Calculated properties

As4 In4 Te5 Zn5 [#44], (192) slab
functional: r²SCAN+rVV10
surface energy: 0.56 J/m²